Calculated properties

SrScCuTe3 (P21/m), (010) slab, 6.3 Å film by optB88-vdW (remark: doubtful: it includes the strain energy of another functional's geometry) => surface energy 0.79 J/m2
Zr8Si (I4/mmm), (001) slab, 6.3 Å film by PET-OMat-S (machine-learned potential) => surface energy 1.41 J/m2
Pb3S2Se (P21/m), (010) slab, 9.0 Å film by r2SCAN meta-GGA => surface energy 0.26 J/m2
Mg3IrCu2 (P-3m1), (10-10) slab, 7.6 Å film by rev-vdW-DF2 (remark: doubtful: it includes the strain energy of another functional's geometry) => surface energy 1.44 J/m2